{"formula": "NH2/NH-terminated amorphous Si3N4 (4.3 NH2/nm², 4.3 NH/nm²)", "case": "reaction [C2H3O2]* + MoO2Br2 → Br* + [C2H3O2]MoO2Br at a full inhibitor layer of acetic acid (bound by AcOH + NH2* → C2H3O2* + NH3; 4.3 per nm²), 1.16 nm² cell, gas at 10 Pa", "xc": "transition-state theory on optB88-vdW//r2SCAN+rVV10", "remark": "not checked against measurements; from a constrained structure, not a true saddle; its edge-sharing tetrahedra may be unusually reactive; one patch of a glass that a learned potential made; the separated products may be too high; the slab has a lower form; with estimated vibrations", "log10 of the net rate per site in s⁻¹, ignoring competing reactions (250 °C)": -14.1, "log10 of the net rate per site in s⁻¹, ignoring competing reactions (400 °C)": -11.1, "log10 of the net rate per site in s⁻¹, ignoring competing reactions (550 °C)": -9.2}
{"formula": "a-Al2O3 (7.2 OH/nm²)", "case": "reaction [C6H4N3]* + MoO2Cl2 → Cl* + [C6H4N3]MoO2Cl at a full inhibitor layer of benzotriazole (bound by benzotriazole + OH* → C6H4N3* + H2O; 3.6 per nm²), less one molecule per cell,, 1.11 nm² cell, gas at 10 Pa", "xc": "transition-state theory on r2SCAN+rVV10", "remark": "not checked against measurements; from a constrained structure, not a true saddle; one patch of a glass that a learned potential made; the slab has a lower form; with estimated vibrations", "log10 of the net rate per site in s⁻¹, ignoring competing reactions (250 °C)": -6.7, "log10 of the net rate per site in s⁻¹, ignoring competing reactions (400 °C)": -5.5, "log10 of the net rate per site in s⁻¹, ignoring competing reactions (550 °C)": -4.7}
{"formula": "methylated a-SiO2 (SiOCH model) with 2.8 Si-CH3 and 1.4 OH per nm²", "case": "reaction Ru(tmm)(CO)3 → Ru(tmm)(CO)2* + CO (Ru(tmm)(CO)3 = tricarbonyl(trimethylenemethane)ruthenium) at a full inhibitor layer of (dimethylamino)dimethyl(octyl)silane (bound by SiMe2(nOct)(NMe2) + H* → SiC10H23* + C2H7N; 0.7 per nm²), 1.45 nm² cell, gas at 10 Pa", "xc": "transition-state theory on ωB97M-V//r2SCAN+rVV10", "remark": "not checked against measurements; one patch of a glass that a learned potential made; the slab may have a lower form; with estimated vibrations", "log10 of the net rate per site in s⁻¹, ignoring competing reactions (150 °C)": -14.9, "log10 of the net rate per site in s⁻¹, ignoring competing reactions (250 °C)": -12.2, "log10 of the net rate per site in s⁻¹, ignoring competing reactions (350 °C)": -10.3}
{"formula": "bare Mo(110) slab", "case": "reaction MoOCl4 → MoCl4* + O* at a full inhibitor layer of butylphosphonic acid (bound by BuPO3H2 → PC4H10O3* + ½ H2; 5.9 per nm²), 1.54 nm² cell, gas at 10 Pa", "xc": "transition-state theory on r2SCAN+rVV10", "remark": "not checked against measurements; each molecule is taken to wait as the bound ion; from a constrained structure, not a true saddle; its electronic state is in doubt; other bonds change too; the adsorbed precursor is ionized, so this holds only at about one per cell; the final products' energy is unknown; the inhibitors move aside, over an unknown barrier; the top may be a constrained point on the way into the layer; with estimated vibrations", "log10 of the net rate per site in s⁻¹, ignoring competing reactions (250 °C)": -67.4, "log10 of the net rate per site in s⁻¹, ignoring competing reactions (400 °C)": -49.7, "log10 of the net rate per site in s⁻¹, ignoring competing reactions (550 °C)": -39.9}
{"formula": "bare W(110) slab", "case": "reaction Hf(NEtMe)4 → C12H31HfN4* + H* (by C-H scission; Hf(NEtMe)4 = tetrakis(ethylmethylamido)hafnium) at a full inhibitor layer of acetylacetone (enol) (bound by Hacac → C5H7O2* + ½ H2; 2.7 per nm²), less one molecule per cell,, 1.48 nm² cell, gas at 10 Pa", "xc": "transition-state theory on rev-vdW-DF2//r2SCAN+rVV10", "remark": "not checked against measurements; an unconfirmed saddle; assumes that the H is carried off; other bonds change too; with estimated vibrations", "log10 of the net rate per site in s⁻¹, ignoring competing reactions (150 °C)": -2.9, "log10 of the net rate per site in s⁻¹, ignoring competing reactions (250 °C)": -3.7, "log10 of the net rate per site in s⁻¹, ignoring competing reactions (350 °C)": -4.3}
{"formula": "a-TiO2 (4.1 OH/nm²)", "case": "reaction O-[C6H11]* + HfCl4 → O-HfCl3* + [C6H11]Cl at a full inhibitor layer of 3-hexyne (bound by hexyne + H* → C6H11*; 2.7 per nm²), less one molecule per cell,, 1.46 nm² cell, gas at 10 Pa", "xc": "transition-state theory on HSE06-D3(BJ)//r2SCAN+rVV10", "remark": "not checked against measurements; from a constrained structure, not a true saddle; one patch of a glass that a learned potential made; the separated products may be too high; with estimated vibrations", "log10 of the net rate per site in s⁻¹, ignoring competing reactions (150 °C)": -16.0, "log10 of the net rate per site in s⁻¹, ignoring competing reactions (250 °C)": -10.4, "log10 of the net rate per site in s⁻¹, ignoring competing reactions (350 °C)": -6.6}
{"formula": "Si0.5Ge0.5(100)-(2×1), with one Cl on each dimer atom", "case": "reaction Ge2H6 → GeH2(GeH3)* + H*, 1.22 nm² cell, gas at 10 Pa", "xc": "transition-state theory on HSE06-D3(BJ)//r2SCAN+rVV10", "remark": "r2SCAN+rVV10 missed its lab check on sticking probabilities; a lower, reacted state exists; one random arrangement of the alloy; the product can fall back, so it assumes a further step that takes 1 s; with estimated vibrations", "log10 of the net rate per site in s⁻¹, ignoring competing reactions (150 °C)": -16.0, "log10 of the net rate per site in s⁻¹, ignoring competing reactions (250 °C)": -13.5, "log10 of the net rate per site in s⁻¹, ignoring competing reactions (350 °C)": -13.3, "log10 of the net rate per site in s⁻¹, ignoring competing reactions (450 °C)": -13.2}
{"formula": "bare Ru(0001)", "case": "reaction [C4H7O]* + Ru(chd)(CO)3 → [C4H7O]Ru(chd)(CO)2* + CO (Ru(chd)(CO)3 = tricarbonyl(1,3-cyclohexadiene)ruthenium) at a full inhibitor layer of butanal (bound by butanal → C4H7O* + ½ H2; 3.8 per nm²), 1.57 nm² cell, gas at 10 Pa", "xc": "transition-state theory on rev-vdW-DF2//r2SCAN+rVV10", "remark": "not checked against measurements; an unconfirmed saddle; with estimated vibrations", "log10 of the net rate per site in s⁻¹, ignoring competing reactions (150 °C)": -27.5, "log10 of the net rate per site in s⁻¹, ignoring competing reactions (250 °C)": -23.0, "log10 of the net rate per site in s⁻¹, ignoring competing reactions (350 °C)": -19.9}
{"formula": "TiN (100), bare", "case": "reaction [C5H4N]* + Hf(NMe2)4 → NMe2* + [C5H4N]Hf(NMe2)3* (Hf(NMe2)4 = tetrakis(dimethylamido)hafnium) at a full inhibitor layer of pyridine (bound by pyridine → C5H4N* + ½ H2; 4.5 per nm²), 1.78 nm² cell, gas at 10 Pa", "xc": "transition-state theory on r2SCAN+rVV10", "remark": "not checked against measurements; from a constrained structure, not a true saddle; the final products' energy is unknown; with estimated vibrations", "log10 of the net rate per site in s⁻¹, ignoring competing reactions (150 °C)": -66.7, "log10 of the net rate per site in s⁻¹, ignoring competing reactions (250 °C)": -55.4, "log10 of the net rate per site in s⁻¹, ignoring competing reactions (350 °C)": -47.7}
{"formula": "Cu2O(100) with 5.6×10¹⁴ cm⁻² bridging OH (copper native oxide model)", "case": "reaction BuSH → SBu* + H* (by S-H scission; BuSH = butanethiol), 1.43 nm² cell, gas at 10 Pa", "xc": "transition-state theory on r2SCAN+rVV10", "remark": "this method missed its lab check on sticking probabilities; the product can fall back, so it assumes a further step that takes 1 s; with estimated vibrations", "log10 of the net rate per site in s⁻¹, ignoring competing reactions (150 °C)": 1.8, "log10 of the net rate per site in s⁻¹, ignoring competing reactions (250 °C)": 1.3, "log10 of the net rate per site in s⁻¹, ignoring competing reactions (350 °C)": 0.4, "log10 of the net rate per site in s⁻¹, ignoring competing reactions (450 °C)": -1.4}
{"formula": "amorphous MoO3 with 4.1 OH/nm² (model of the native oxide on Mo)", "case": "reaction [C4H9S]* + MoCl5 → Cl* + [C4H9S]MoCl4 at a full inhibitor layer of butanethiol (bound by BuSH + OH* → C4H9S* + H2O; 4.1 per nm²), less one molecule per cell,, 1.46 nm² cell, gas at 10 Pa", "xc": "transition-state theory on r2SCAN+rVV10", "remark": "not checked against measurements; a structure isn't fully relaxed; one patch of a glass that a learned potential made; other bonds change too; with estimated vibrations", "log10 of the net rate per site in s⁻¹, ignoring competing reactions (250 °C)": 0.3, "log10 of the net rate per site in s⁻¹, ignoring competing reactions (400 °C)": 0.0, "log10 of the net rate per site in s⁻¹, ignoring competing reactions (550 °C)": -0.1}
{"formula": "a-HfO2 (6.7 OH/nm²)", "case": "reaction OH* + CF3C2H4SH → C3H4F3S* + H2O, 1.19 nm² cell, gas at 10 Pa", "xc": "transition-state theory on r2SCAN+rVV10", "remark": "this method missed its lab check on sticking probabilities; one patch of a glass that a learned potential made; the product can fall back, so it assumes a further step that takes 1 s; with estimated vibrations", "log10 of the net rate per site in s⁻¹, ignoring competing reactions (150 °C)": -2.8, "log10 of the net rate per site in s⁻¹, ignoring competing reactions (250 °C)": -3.5, "log10 of the net rate per site in s⁻¹, ignoring competing reactions (350 °C)": -2.6, "log10 of the net rate per site in s⁻¹, ignoring competing reactions (450 °C)": -1.9}
{"formula": "bare C54 TiSi2(001) surface", "case": "reaction [C4H9O3P]H* + HfCl4 → [C4H9O3P]HfCl3* + HCl at a full inhibitor layer of butylphosphonic acid (bound by BuPO3H2 → PC4H10O3* + H*; 3.8 per nm²), 1.57 nm² cell, gas at 10 Pa", "xc": "transition-state theory on optB88-vdW//r2SCAN+rVV10", "remark": "not checked against measurements; a chelated product may be lower; the slab has a lower form; with estimated vibrations", "log10 of the net rate per site in s⁻¹, ignoring competing reactions (150 °C)": 4.1, "log10 of the net rate per site in s⁻¹, ignoring competing reactions (250 °C)": 4.1, "log10 of the net rate per site in s⁻¹, ignoring competing reactions (350 °C)": 4.0}
{"formula": "bare Cu(111) slab", "case": "reaction Si(nPr)(OMe)3 → Si(nPr)(OMe)2* + OMe* (Si(nPr)(OMe)3 = trimethoxy(propyl)silane), 1.48 nm² cell, gas at 10 Pa", "xc": "transition-state theory on optB88-vdW//r2SCAN+rVV10", "remark": "r2SCAN+rVV10 missed its lab check on sticking probabilities; the product can fall back, so it assumes a further step that takes 1 s", "log10 of the net rate per site in s⁻¹, ignoring competing reactions (150 °C)": -13.4, "log10 of the net rate per site in s⁻¹, ignoring competing reactions (250 °C)": -13.8, "log10 of the net rate per site in s⁻¹, ignoring competing reactions (350 °C)": -14.0, "log10 of the net rate per site in s⁻¹, ignoring competing reactions (450 °C)": -14.2}
{"formula": "a-Ta2O5 (4.7 OH/nm²)", "case": "reaction MoOCl4 → MoOCl3* + Cl* (with one of the surface's O pulled off it and onto the Mo), 1.27 nm² cell, gas at 10 Pa", "xc": "transition-state theory on rev-vdW-DF2//r2SCAN+rVV10", "remark": "this method missed its lab check on sticking probabilities; a lower path may exist; includes a surface proton's move; one patch of a glass that a learned potential made; other bonds change too; the product can fall back, so it assumes a further step that takes 1 s; the slab has a lower form; with estimated vibrations", "log10 of the net rate per site in s⁻¹, ignoring competing reactions (150 °C)": 1.5, "log10 of the net rate per site in s⁻¹, ignoring competing reactions (250 °C)": 0.5, "log10 of the net rate per site in s⁻¹, ignoring competing reactions (350 °C)": -1.7, "log10 of the net rate per site in s⁻¹, ignoring competing reactions (450 °C)": -3.5}
{"formula": "hydroxylated ZrO2(-111) in the monoclinic phase, with 4.5 bridging OH/nm²", "case": "reaction [C4H8O]H* + Ru(EtCp)2 → [C4H8O]Ru(EtCp)* + EtCpH (Ru(EtCp)2 = bis(ethylcyclopentadienyl)ruthenium) at a full inhibitor layer of butanal (bound by butanal + H* → C4H9O*; 3.0 per nm²), less one molecule per cell,, 1.33 nm² cell, gas at 10 Pa", "xc": "transition-state theory on ωB97M-V//r2SCAN+rVV10", "remark": "not checked against measurements; an unconfirmed saddle; the separated products may be too high; with estimated vibrations", "log10 of the net rate per site in s⁻¹, ignoring competing reactions (150 °C)": -23.4, "log10 of the net rate per site in s⁻¹, ignoring competing reactions (250 °C)": -18.9, "log10 of the net rate per site in s⁻¹, ignoring competing reactions (350 °C)": -16.1}